## extra copper atom in a borosilicate glass with four B to 15 Si atoms, charge state -1, EF at midgap, averaged over the lowest-energy site of each cell
r2SCAN+rVV10 on r2SCAN geometries results
remark: not checked against measurements; the glass is a bond-switching model
insertion energy relative to bulk Cu: 4.89 eV
solution energy referenced to the isolated Cu atom: 0.75 eV

## non-crystalline Al2O3 with 7.2 surface OH groups per square nanometer, tricarbonyl(1,3-cyclohexadiene)ruthenium adsorbed, slab cell with a surface area of 1.11 nm²
r2SCAN+rVV10 results
remark: one patch of a glass that a learned potential made; the slab has a lower form
supercell dipole moment change due to adsorption, positive when the positive end points to the vacuum: 0.29 e Å
vibrational zero-point term in the adsorption energy: 0.02 eV
entropy change on adsorption (harmonic approximation, 250 °C, 1 bar): -199 J/(mol K)

## Hf(NH)I4(ads) → Hf(NH)I3(ads) + I(ads) on HfN(100) with mixed Hf/N termination
rev-vdW-DF2 results
remark: the program warned about an electronic state
stretched Hf-I bond length in the TS geometry (bond breaking): 4.38 Å
modulus of the imaginary harmonic frequency of the transition structure on a rigid slab: 18 1/cm
Q_ads^TS (Bader, net): -1.49 e
ZPE correction to Ea,fwd: -0.01 eV

## the aqueous equilibrium [TeO(OH)2(H2O)] + HF ⇌ [TeF(OH)3(H2O)]
r2SCAN-D4/SMD//B3LYP-D4 with no outer waters results
remark: not checked against measurements, and ωB97M-V/SMD's mean absolute error on binding constants is 8.1 log units
log_10 K (25 °C): 7.3

## gas-phase ion-pair formation e⁻ + Rh(allyl)(CO)2 → Rh(CO)2⁻ + allyl⁺ + e⁻
ωB97M-V//ωB97X-D3(BJ) results
remark: not checked against measurements
minimum energy thermochemically required for the reaction at 0 K: 9.45 eV

## tin-doped ZrO2, monoclinic P21/c polymorph, 18.8% cation-site doping, fully relaxed, single Zr26Sn6O64 SQS
DFT (r2SCAN) results
remark: not checked against measurements
average high-frequency dielectric constant ε∞: 4.75

## Si(111) with singly terminated top-layer atoms (7.8 per nm² carrying F instead of H, any others keeping H), recoil ejection of SiF from the surface, whole SiF group kicked along the outward surface normal, 3 Si–Si bonds to the surface, group's Si atom 1.61 Å below the topmost atom, 1.15 nm² cell, 0 K
r2SCAN molecular dynamics results
remark: this method missed its lab check on differences between elements' cohesive energies; the threshold for a recoil of one of its atoms alone could be quite different
recoil ejection threshold: 7.30 eV
recoil threshold in units of the frozen-atom removal energy: 1.20

## CH2CCHCCH + O → CHCCHCCH + OH reaction with all species adsorbed on Mo(321)
r2SCAN+rVV10//rev-vdW-DF2 results
remark: the same calculation in rev-vdW-DF2 missed its lab check
activation energy Ea (reference: reactants adsorbed separately): 1.05 eV

## WSi2 in #139, (102) surface plane, outer planes as cut: Si/Si/W/Si at depths of 0.0/0.4/0.8/1.2 Å, axes: 3.2 × 3.2 × 7.9 Å
rev-vdW-DF2 results
remark: not checked against measurements
workfunction: 5.2 eV
observed: WSi2 (I4/mmm): work function 4.7 eV (300 K)

## RuSi in #221, substitutional Ru on the Si sublattice paired with a single Si vacancy
DFT (r2SCAN) results
remark: this method missed its lab check on diffusion in compounds; uses lower magnetic states in which it wasn't relaxed
migration energy barrier: 1.98 eV
activation energy for diffusion (formation + migration), stoichiometric crystal at 300 °C: 6.97 eV

## bare Ru(0001) against SiOCH (modelled by methylated amorphous SiO2 with 2.8 Si-CH3 and 1.4 OH per nm²), initial uptake of tricarbonyl(trimethylenemethane)ruthenium after the inhibitor pentanenitrile (100 Pa; a full layer wherever it stays), p_precursor = 10 Pa
transition-state theory on rev-vdW-DF2//r2SCAN+rVV10 (no better than guessing on published processes) results
remark: this method missed its lab check on sticking probabilities; first steps on ideal surfaces, not a film's selectivity; one patch of a glass that a learned potential made; the slab may have a lower form; this approach missed its lab check on selectivity; uptake on Ru(0001) is rough; uptake on SiOCH may be too low
log10 of the ratio of the uptake rate on Ru(0001) to that on SiOCH at 150 °C: -0.5

## Si0.5Ge0.5(100), with OH on each dimer's Si and H on its Ge, on alternate sides of the row, etch step (*Ge)2(*GeH)Si(OH) + HF(g) + HF(g) → (*Ge)2(*GeH)SiF + HF(g) + H2O(g) (HF replacing OH, with a second HF as the proton's relay), at the Si that starts bonded to O at 1.66, Ge at 2.39, Ge at 2.39 and Ge at 2.46 Å, whose 1.66 Å bond breaks, 1.22 nm² cell
RPBE//r2SCAN+rVV10 results
remark: r2SCAN+rVV10 missed its lab check on barriers; one random arrangement of the alloy
reaction barrier measured from the adsorbed initial state: 1.01 eV
E(TS) − E(separated reactants): 0.30 eV
reverse activation barrier with respect to the adsorbed final state: 0.89 eV
overall activation energy (maximum energy rise from any state to any later state, desorption included): 1.01 eV

## Hf2Si in I4/mcm, jump of one host Si atom into a neighboring Si vacancy, 2.59 Å jump with fractional vector 0, 0, -0.5
RPBE + a wind-force scattering model results
remark: the same calculation in r2SCAN missed its lab check; the scattering model may not suit this case; its sign is often wrong in transition metals
wind effective valence times resistivity, K, with the current parallel to the atomic jump (negative sign for a wind force along the electron flow): 308 micro-ohm cm

## ZnO (hexagonal, P63mc) with 6.25% Nb occupancy on the Zn site (2.6×10²¹ cm⁻³), non-SOC calculation, ordered array of neutral impurities, host at its undoped r2SCAN lattice constants
LAK on r2SCAN geometries results
remark: the same calculation in HSE06 missed its lab check; the Fermi level is uncertain
Fermi level position above the VBM: 3.130 eV
optical band gap widening: 1.882 eV

## a-InGaZnO4, Zn atom (bonded to 4 O at 1.88 to 2.05 Å), quenched structure 4, no defects
LAK on r2SCAN geometries results
remark: such values missed their lab check; a learned potential made the glass
zinc-67 quadrupolar coupling C_Q: -23.1 MHz

## a-Ga2O3, Ga atom (bonded to 5 O; 3.42 Å from the defect) at interstitial H (charge -1; as H on metal; nearest metals Ga at 1.7 Å, Ga at 1.8 Å, Ga at 2.6 Å, Ga at 3.2 Å and Ga at 3.4 Å)
HSE06 on r2SCAN geometries results
remark: such values missed their lab check; a learned potential made the glass; usually not the lowest form at this charge; the sign means little, as η is near 1
quadrupole interaction constant C_Q of the ⁷¹Ga nucleus: 13.9 MHz

## Ru_Ni in a-Ni50Zr50, averaged over the different sites
DFT (r2SCAN) results
remark: not checked against measurements; a learned potential made the glass; only 2 sites gave a value
E_sub (vs. bulk Ru and bulk Ni): -0.22 eV

## Y2Si2O7 (amorphous), reaction Si-O + H2O → Si-OH + H-O of one molecule with one Si-O bond, scission of one typical 1.64 Å bond, first shell of attacked Si: 4 O, of departing O: 1 Si + 2 Y, O-centered angles involving this bond 97° and 124°
r2SCAN+rVV10 results
remark: this method missed its lab check on reaction energies; a learned potential made the glass; other bonds change too; the search is unsure in glasses with a metal
ΔG_rxn (25 °C, each gas at 1 bar): 0.92 eV
ΔG_rxn (400 °C, each gas at 1 bar): 1.59 eV
ΔG_rxn (900 °C, each gas at 1 bar): 2.45 eV

## InN, In-site Cu (CuIn)
r2SCAN with HSE06 band edges results
remark: this method missed its lab check
highest stable charge state: 2 e
lowest stable charge state: 0.00 e

## sublimation Cu3(C5ClF6N2)3(s) → Cu3(C5ClF6N2)3(g) (C5ClF6N2 has SMILES FC(F)(F)c1n[n-]c(C(F)(F)F)c1Cl), molecular crystal in P-1 with Z = 2 in the primitive cell, ordered approximant of a disordered structure
PBE0-D4//rev-vdW-DF2 results
remark: the same calculation in rev-vdW-DF2 missed its lab check on differences between like compounds
static-lattice sublimation energy: 163.1 kJ/mol
estimated sublimation enthalpy ΔH_sub at 298 K (static ΔE_sub − 2RT): 158.1 kJ/mol
D4 vdW part of the vibrationless sublimation energy: 189.5 kJ/mol

## zinc-blende GaAs in F-43m, interstitial O
hybrid DFT (HSE06) results
remark: a lower state may be missing; spin-orbit coupling matters here, and is left out; a charge may not be stable; this method missed its lab check
transition level (0/-2) above Ev: 1.24 eV
transition level (0/-2) below Ec: 0.12 eV

## the reaction CH2C(C)CH* + O* → CH2C(C)C* + OH* on Ru(0001)
rev-vdW-DF2 results
stretched C-H bond length in the TS geometry (bond breaking): 1.51 Å
transition-state H–O distance for the bond being formed: 1.27 Å
modulus of the imaginary harmonic frequency of the transition structure on a rigid slab: 1674 1/cm
Q_ads^TS (Bader, net): -1.65 e
ZPE correction to Ea,fwd: -0.18 eV

## dissociation of CHBrI⁻ into CBrI and H⁻ in the gas phase
ωB97M-V//ωB97X-D3(BJ) results
remark: not checked against measurements
dissociation energy at 0 K: 4.87 eV

## surface reaction HCOOH_ads → COOH_ads + H_ads on single-crystal Co(0001)
harmonic transition-state theory on rev-vdW-DF2 results
remark: this method missed its lab check on barriers; the barrier may be far too high, as the path may not begin at the reactant's lowest pose
base-10 logarithm of the forward reaction rate constant in s⁻¹ at 200 °C: 8.7
base-10 logarithm of the forward reaction rate constant in s⁻¹ at 300 °C: 9.3
base-10 logarithm of the forward reaction rate constant in s⁻¹ at 400 °C: 9.7
300 °C reverse rate constant per site at unit coverages, log10(k/s⁻¹): 5.2
log10 of the fraction of gas-phase collisions with the surface that lead to reaction at 300 °C: -1.6